Computed values

Ag2RhI6 in R-3 by v2-sregTM => DOS within ~0.4 eV of E_F 0.787 states/eV per atom
NiPt8 in I4/mmm, (100)-oriented surface, 4.1 Å film by DFT (r2SCAN) => DOS within ~0.2 eV of E_F 1.025 states/eV per atom, spin polarisation of the electronic states near the Fermi level -43.42 %, highest spin moment of any atom 1.092 μ_B